DFT results

1. TaPr$_3$O$_7$ [Cmcm, #63]: DFT-r2SCAN ratio of bulk to shear moduli (K/G) 1.74, P-wave velocity V$_P$ 5.74 km s⁻¹, speed of sound (transverse waves) 3.28 km s⁻¹, v$_m$ 3.64 km s⁻¹, Θ$_D$ 443 K, minimal lattice thermal conductivity (k$_{min}$) 1.1 W/m·K